{"formula": "Co₆HfZr₂Si₆", "sg": "I4/mmm", "case": "cobalt-site nickel (site 2 of 2), 16.7% Ni", "xc": "PBEsol+DMFT", "maximum long-time d-shell magnetic moment in the paramagnetic phase [μ_B]": 0.376, "max. instantaneous d moment [μ_B]": 1.380}
{"formula": "Ta₂Pt₉Ni", "sg": "P4/mmm", "case": "neutral missing platinum atom (site 4 of 4), 24-atom cell", "xc": "PBEsol+DMFT", "maximum long-time d-shell magnetic moment in the paramagnetic phase [μ_B]": 0.845, "max. instantaneous d moment [μ_B]": 1.076}
{"formula": "RbRuCl₆", "sg": "R-3m", "case": "chlorine-site oxygen, 1 in 24", "xc": "PBEsol+DMFT", "maximum long-time d-shell magnetic moment in the paramagnetic phase [μ_B]": 2.382, "max. instantaneous d moment [μ_B]": 2.716}
{"formula": "MoRu₆", "case": "(001) surface slab, about 12 Å thick ({210} on the underlying cubic axes)", "xc": "PBEsol+DMFT", "maximum long-time d-shell magnetic moment in the paramagnetic phase [μ_B]": 0.300, "max. instantaneous d moment [μ_B]": 1.762, "quasiparticle mass enhancement": 1.253}
{"formula": "chalcopyrite magnesium silicon phosphide", "sg": "I-42d", "case": "silicon-site molybdenum, 1 in 16", "xc": "PBEsol+DMFT", "maximum long-time d-shell magnetic moment in the paramagnetic phase [μ_B]": 1.692, "max. instantaneous d moment [μ_B]": 2.269}
{"formula": "LiCrP₂O₇ (lithium chromium pyrophosphate)", "sg": "P2₁", "case": "oxygen-site nitrogen (site 1 of 7), 1 in 28", "xc": "PBEsol+DMFT", "maximum long-time d-shell magnetic moment in the paramagnetic phase [μ_B]": 2.946, "max. instantaneous d moment [μ_B]": 3.073}
{"formula": "TaMo₄CN₄", "sg": "P3m1", "case": "molybdenum-site chromium (site 1 of 4), 25% Cr", "xc": "PBEsol+DMFT", "maximum long-time d-shell magnetic moment in the paramagnetic phase [μ_B]": 1.224, "max. instantaneous d moment [μ_B]": 2.252}
{"formula": "Ti₂IrRhCo₂Al₂", "sg": "P-4m2", "xc": "PBEsol+DMFT", "maximum long-time d-shell magnetic moment in the paramagnetic phase [μ_B]": 0.674, "max. instantaneous d moment [μ_B]": 1.551}
{"formula": "epsilon-Fe₃Ge", "case": "germanium-site cobalt, 1 in 6", "xc": "PBEsol+DMFT", "maximum long-time d-shell magnetic moment in the paramagnetic phase [μ_B]": 1.305, "max. instantaneous d moment [μ_B]": 2.100}
{"formula": "ordered Hf₁.₇₅Ti₀.₂₅TaFe", "sg": "C2/m", "xc": "PBEsol+DMFT", "maximum long-time d-shell magnetic moment in the paramagnetic phase [μ_B]": 0.622, "max. instantaneous d moment [μ_B]": 1.784, "quasiparticle mass enhancement": 1.520}
{"formula": "AgMnSe₂", "sg": "P-3m1", "case": "neutral manganese antisite on the silver site, 36-atom cell", "xc": "PBEsol+DMFT", "maximum long-time d-shell magnetic moment in the paramagnetic phase [μ_B]": 4.422, "max. instantaneous d moment [μ_B]": 4.473}
{"formula": "Cr₂CoB₂ (1 0 1) surface", "sg": "P4/mbm", "case": "7.8 Å film", "xc": "PBEsol+DMFT", "maximum long-time d-shell magnetic moment in the paramagnetic phase [μ_B]": 3.972, "max. instantaneous d moment [μ_B]": 4.123}